We ran harmonic transition-state theory on optB88-vdW//rev-vdW-DF2 on the reaction cyclo[CH(O)CH2CH2CHCHCH2CH2CH]* → cyclo[CCH(O)CH2CH2CHCHCH2CH2]* + H* on Rh(100) (remark: the same calculation in rev-vdW-DF2 missed its lab check on barriers) and found that its log10 of the forward rate coefficient in s⁻¹ at 200 °C is 12.8, its log10 of the forward rate coefficient in s⁻¹ at 300 °C is 12.9, its log10 of the forward rate coefficient in s⁻¹ at 400 °C is 12.9 and its log10 of the reverse rate coefficient in s⁻¹ per surface site at 300 °C, for unit coverages of the reacting species is 6.2.